Computed values

formula & symmetry & theory & bulk modulus B$_{0}$ [GPa] \\
\hline
AlB & R$\bar{3}$m, #166 & PET-OMAD-S (machine-learned potential) & 135 \\
Cs3KAg4O4 & P1 & SevenNet-l3i5 (machine-learned potential) & 21 \\
CuBTeSe & Cc, #9 & PBEsol+U & 84 \\
CuIn$_{3}$Sb$_{2}$Te$_{2}$ & P$\bar{4}$m2, #115 & PBEsol & 46 \\
Ta$_{5}$NbCd$_{3}$Ag & Amm2, #38 & PET-MAD-S 1.6 (machine-learned potential) & 131 \\
CaTe$_{2}$ & I4/mcm, #140 & r2SCAN & 39 \\
Fe$_{3}$TiSi$_{2}$ & P$\bar{3}$m1, #164 & PET-OMAD-S (machine-learned potential) & 231 \\
Fr$_{3}$HBrCl & C2/m, #12 & PBEsol & 11 \\